Simulation summary

## Mg4GeSiO8 (space group P3m1, no. 156), neutral silicon-on-magnesium antisite defect (Si_Mg) (site 1 of 2), 28-atom supercell
HSE06@PBE results
calculated largest gap near E_F: 2.527 eV
calculated gap between the highest occupied and lowest unoccupied levels: 2.042 eV